Computed values

compound  symmetry  system  observed  method  remark  result
polar Pca2₁ ZrO2 containing Cr on 12.5% of cation sites together with compensating O-site vacancies on 3.12% of O sites  -  at zero stress, single quasirandom Zr28Cr4O62 supercell without domain walls, tensor axes: 1 long axis, 3 along P (P = 0 in fluorite)  -  r2SCAN meta-GGA  not checked against measurements  piezoelectric constant d33 -1.4 pm/V; piezoelectric constant d31 -1.5 pm/V; piezoelectric constant d32 -2.6 pm/V; piezoelectric constant d15 -1.6 pm/V; piezoelectric constant d24 8.9 pm/V; piezoelectric constant d33,f of a clamped film (along c) -2.74 pm/V
LaRh2B2C  I4/mmm  r2SCAN structure  -  LAK + Boltzmann transport with a constant mean free path  the same calculation in r2SCAN missed its lab check  ordinary weak-field Hall coefficient at 295 K (negative if electron-like) (field along a) 1.62 ×10⁻¹⁰ m³/C; ordinary weak-field Hall coefficient at 295 K (negative if electron-like) (field along c) 2.44 ×10⁻¹⁰ m³/C; ordinary weak-field Hall coefficient at 295 K (negative if electron-like) (averaged over directions) 1.89 ×10⁻¹⁰ m³/C
am-InGaZnO4 with a surface OH concentration of 6.9 per nm²  -  Cl atom (bonded to B, and to Zn of the surface) of intact adsorbed BCl3, coverage = 0.86/nm2  -  HSE06 ΔSCF on r2SCAN+rVV10 geometries  not checked against measurements; one small patch, and a learned potential made the glass; the surface is metastable, as it has a lower form; a bond of the surface opens  core-level Cl 2p3/2 binding-energy shift (relative to Cl bonded to B in gaseous BCl3) -2.86 eV
the aqueous cleavage of the Ge-O bond of Ge(GeH3)3-OH (a cluster model of germanium) by H3PO4  -  3 further explicit waters, etchant at 1 mol/L, an alternative to the lowest path found, direct path with no adduct  -  r2SCAN-D4/SMD//B3LYP-D4  this method missed its lab check; rough, as a constrained structure stands in for a saddle  Gibbs energy barrier at 25 °C (largest rise from the reactants or any minimum reached first) 65.7 kJ/mol
adsorbate-free Rh(111)  -  Si atom (bonded to 2 N and 2 C) of intact adsorbed SiMe2(NMe2)2, coverage = 1.01/nm2  -  r2SCAN ΔSCF on r2SCAN+rVV10 geometries  not checked against measurements  initial-state part of the Si 2p3/2 shift (relative to Si bonded to 2 N and 2 C in gaseous SiMe2(NMe2)2, after adding the adsorbate-free surface's work function) 2.96 eV
c-silicon  -  boron interstitial (B_{i}), total spin moment of 1 μB in the 0 charge state and 0 μB in the -1 charge state  Si (Fd-3m): defect level below the conduction band = 0.45 eV (single crystal, for B, acceptor (-/0), interstitial B, electron-irradiated, DLTS)  HISS  one charge is never the lowest (negative U); this method missed its lab check  transition level above valence band (0/-1) 1.01 eV; transition level below conduction band (0/-1) 0.41 eV
amorphous phase of In-Ga-Zn-O with 1:3:6 cation stoichiometry  -  O atom (of those within 4 Å) whose 1s level changes most at an O vacancy (charge +2)  -  r2SCAN with half a core hole  such values missed their lab check; a learned potential made the glass; some sites aren't minima in HSE06; some sites include a lasting rearrangement of the glass  scatter (1σ) of the shift of the centroid of the O K-edge absorption (over 17 sites) 0.26 eV; shift of the centroid of the O K-edge absorption (relative to the same atom without the defect, mean over the 3 sites where it's bonded to 2 Ga and 1 Zn) -0.14 eV; shift of the centroid of the O K-edge absorption (relative to the same atom without the defect, mean over the 3 sites where it's bonded to 1 In, 1 Ga and 1 Zn) 0.01 eV; shift of the centroid of the O K-edge absorption (relative to the same atom without the defect, mean over the 4 sites where it's bonded to 1 In, 1 Ga and 2 Zn) 0.00 eV
am-Al2O3 with a surface OH concentration of 7.2 per nm²  -  Cl atom (bonded to 3 F) of intact adsorbed ClF3, coverage = 0.90/nm2  -  r2SCAN+rVV10  one small patch, and a learned potential made the glass; the surface is metastable, as it has a lower form; at best metastable, as a reacted form is lower  shortest bond length Cl-F 1.71 Å; longest bond length Cl-F 1.91 Å; height above the adsorbate-free surface's top heavy atom 0.0 Å
SiH3N(CH3)2 adsorbed on the Si-terminated (112) surface of tetragonal MoSi2  -  -  -  detailed balance with unit sticking on r2SCAN+rVV10//rev-vdW-DF2  the same calculation in rev-vdW-DF2 missed its lab check on binding energies  log10 of the desorption rate constant in s⁻¹ (200 °C) 4.2; log10 of the desorption rate constant in s⁻¹ (300 °C) 6.6; log10 of the desorption rate constant in s⁻¹ (400 °C) 8.2
reaction Ni(acac)2* + H* → Ni(acac)* + Hacac* on Al/Ni-terminated NiAl(110)  -  Hacac: acetylacetone (enol), acac: acetylacetonate  -  harmonic transition-state theory on optB88-vdW//rev-vdW-DF2  the same calculation in rev-vdW-DF2 missed its lab check on barriers; only an estimate, as no saddle converged  log10 of the forward rate constant in s⁻¹ (200 °C, per site at unit coverages) 2.4; log10 of the forward rate constant in s⁻¹ (300 °C, per site at unit coverages) 4.1; log10 of the forward rate constant in s⁻¹ (400 °C, per site at unit coverages) 5.4; log10 of the backward rate constant in s⁻¹ (300 °C, per site at unit coverages) 9.7
short-circuited V(110)/Pca2_1-ZrO2(001)/V(110) heterostructure  -  abrupt single-domain model, 8 cation planes across the film, bcc V lattice-matched to the film by strain, cubic fluorite as the polarization reference  -  r2SCAN+rVV10  not checked against measurements; a band edge is near the Fermi level in r2SCAN+rVV10, so carriers may spill into the film  out-of-plane electric field in the film (negative if it opposes the polarization) -3.7 MV/cm
regular Al-O bond near the interface of Al2O3 on Al0.25Ga0.75N(0001)  -  1.6 Å into the amorphous Al2O3 from interface 1, the Ga face, (0001), of Al0.25Ga0.75N against Al2O3, total charge 0, reaction: among the atoms of Al-O + H2O, a step that breaks Ga-O, O-Al, O-Al, Al-O and O-H and forms Ga-O, Al-O, O-H, O-Al, Al-O, Al-O and Al-O  -  r2SCAN meta-GGA  one path at one site in one model; a more direct path may be much lower; more than one step, with one saddle converged; not checked against measurements  forward barrier 0.66 eV; reverse barrier 1.30 eV
rutile cell of 12 TiO2 formula units with 1 Ti replaced with Ba and 1 O atom removed  -  most stable arrangement identified, P1 cell fully relaxed at 0 GPa  -  HSE06 on r2SCAN+rVV10 geometries  not checked against measurements; the rutile cell is probably only metastable; the rutile cell is partly reconstructed; the rutile cell can't hold a distortion that may lower it  theoretical band gap 3.79 eV
clean RuAl(110) surface  -  Cl atom (bonded to Al and 2 Ru of the surface; one of 2 alike) of reacted PCl3 (split into P (on Al and Ru) and 3 × Cl (on Al and Ru)), coverage = 1.00/nm2  -  r2SCAN+rVV10  other products may be lower  bond length Cl-Al (to the surface) 2.39 Å; shortest bond length Cl-Ru (to the surface) 2.48 Å; longest bond length Cl-Ru (to the surface) 2.51 Å; height above the adsorbate-free surface's top heavy atom 1.9 Å
CH2CCH adsorbed on Ru/Si-terminated CsCl-type RuSi(110)  -  -  -  rev-vdW-DF2  this method missed its lab check  formation energy (against CH4(g) and H2(g)) 3.70 eV
Ru adatom on pseudomorphic 2 ML Co/Cu(111)  -  -  -  r2SCAN+rVV10  this method missed its lab check on metal adatoms; the added element's arrangement is assumed  adsorption energy from the free atom (negative if bound) -5.029 eV